First-principles data

Compound	Space group	Method	Reflectance (450 nm) [%]	Reflectance (550 nm) [%]	Reflectance (633 nm) [%]	Reflectance (650 nm) [%]
YNiCuIn	F4̄3m	r²SCAN	34	57	63	64
HfTiNiRh	F4̄3m	r²SCAN	42	34	38	43